Calculated properties

HSE06 predicts that Ga2Al3As5 [I-4m2] has a theoretical band gap E_g of 2.04 eV. r²SCAN predicts that Na3TaS2Se2 [Fmm2] has a theoretical band gap E_g of 2.21 eV. HSE06 predicts that CaCdLaAg [P4mm] has a theoretical band gap E_g of 0.00 eV. optB86b-vdW predicts that La2InSbTe6 [Cm] has a theoretical band gap E_g of 0.49 eV. HSE06 gives Y2SiSe [R-3m] a theoretical band gap E_g of 0.00 eV. HSE06 gives AlBN2 [P-4m2] (external pressure of 10 GPa) a theoretical band gap E_g of 4.48 eV. HSE06+D3(BJ) gives Li2ReCl6 [R-3] a theoretical band gap E_g of 2.77 eV. HSE06 predicts that Ag2ZnPbS2Te2 [Fmm2] has a theoretical band gap E_g of 0.00 eV. LDA gives RhCo7 [Fm-3m] a theoretical band gap E_g of 0.00 eV. rSCAN predicts that BeO [F-43m] has a theoretical band gap E_g of 7.79 eV. Experimentally, BeO (P63mc) has a band gap of 10.6 eV. HSE06 predicts that SrAgRhH6 [F-43m] has a theoretical band gap E_g of 3.70 eV. HSE06 predicts that 8H-SiC has a theoretical band gap E_g of 2.68 eV. Measurements on it find a band gap of 2.86 eV (8H, indirect, exciton gap). r²SCAN gives wurtzite CdSe ((10-10)-plane biaxial strain: -2%) a theoretical band gap E_g of 1.10 eV. When unstrained CdSe (hexagonal, P63mc) is measured, the band gap is 1.74 eV. HSE06 gives Li4Mg2Cd2Bi3Sb [Fmm2] a theoretical band gap E_g of 0.63 eV. PBEsol+D3 predicts that AlInB2PAs3 [Cm] has a theoretical band gap E_g of 0.18 eV. HSE06 gives BaSrBiTaO6 [Cm] a theoretical band gap E_g of 3.53 eV.